interfacial F in the Mo(110)/Ti-TiN(111) coincidence interface (Ti-terminated TiN) (one solute atom per 0.98 nm², matched at 14:13 surface cells, rotated by 0.8°, TiN strained by 0.2% and -2.7%) was studied in r2SCAN (remark: not checked against measurements; an idealized interface, with no sites tried inside the TiN), where its free-surface segregation energy from a substitutional site in bulk Mo (negative if bound) (solute on the TiN fracture surface) equals -6.55 eV.